{"compound": "Pd4Sn", "space_group": "I4/m", "method": "DFT-r2SCAN", "D_calc [g/cm^3]": 11.47, "signed distance to the hull of all other phases (positive above) [meV/atom]": 2, "cohesion energy [eV per atom]": 4.34, "N(EF) [per eV per atom]": 0.44}
{"compound": "AlRhY", "space_group": "Pnma", "method": "DFT-r2SCAN", "D_calc [g/cm^3]": 6.35, "signed distance to the hull of all other phases (positive above) [meV/atom]": -37, "cohesion energy [eV per atom]": 5.34, "N(EF) [per eV per atom]": 0.55}
{"compound": "Ge3LiSbSe5", "space_group": "R3m", "method": "r²SCAN+rVV10", "D_calc [g/cm^3]": 5.40, "signed distance to the hull of all other phases (positive above) [meV/atom]": 52, "cohesion energy [eV per atom]": 3.39}
{"compound": "double perovskite Dy2MnNiO6", "method": "r²SCAN+U", "D_calc [g/cm^3]": 8.22, "signed distance to the hull of all other phases (positive above) [meV/atom]": -43}
{"compound": "Au2TeS", "space_group": "Cm", "method": "DFT-r2SCAN", "D_calc [g/cm^3]": 8.87, "signed distance to the hull of all other phases (positive above) [meV/atom]": 19, "cohesion energy [eV per atom]": 3.12}
{"compound": "C4N6", "space_group": "Cmce", "method": "r²SCAN+rVV10", "D_calc [g/cm^3]": 1.65, "signed distance to the hull of all other phases (positive above) [meV/atom]": 712, "cohesion energy [eV per atom]": 5.28}
{"compound": "BiP2Se6Tl", "space_group": "P21/c", "method": "r²SCAN+rVV10", "D_calc [g/cm^3]": 5.89, "signed distance to the hull of all other phases (positive above) [meV/atom]": 7, "cohesion energy [eV per atom]": 3.13}
{"compound": "Ag2CdS4Si", "space_group": "Pc", "method": "r²SCAN+rVV10", "D_calc [g/cm^3]": 4.58, "signed distance to the hull of all other phases (positive above) [meV/atom]": -10, "cohesion energy [eV per atom]": 3.66}